When Sn<sub>7</sub>C [P-43m, no. 215] (-3% equibiaxial strain in (001)) is calculated with PET-OMat-S (machine-learned potential), the energy relative to the unstrained cell is 8.191 meV/atom and the mean in-plane stress, positive in tension is -1.362 GPa.
When Mn<sub>2</sub>Ir<sub>4</sub>HgGe [R-3m, no. 166] is calculated with GGA-PBE, the volume is 15.0 Å³ per atom.